Calculations on the band of the rock of CH3 bonded to N (the lower in wavenumber of 2 such; 3 modes per cell) at the reacting site after the step O-H* + Hf(NEtMe)4 → O-Hf(NEtMe)3* + HNEtMe on amorphous SiO2 with 4.1 OH per nm² (1.5 nm² cell) with r²SCAN+rVV10 (remark: one small patch, and a learned potential made the glass; the product may have lower forms) yield a fraction of the band's vibrational character from the assigned motion of 65 %.